| crystal | system | method | remark | maximum energy along the proposed reaction path, relative to the gas-phase reactant [eV] |
|---|---|---|---|---|
| SiH₂I₂* → SiH₂I* + I* on Si-terminated C54-TiSi₂(111) with 17.6 Ti/nm² preadsorbed | in-plane cell area 1.36 nm² | optB88-vdW//rev-vdW-DF2 | the same calculation in rev-vdW-DF2 missed its lab check on clean surfaces' barriers; no saddle, as the path falls straight to the products; a reactant or product has no intact minimum; further bonds break past the saddle | -1.08 |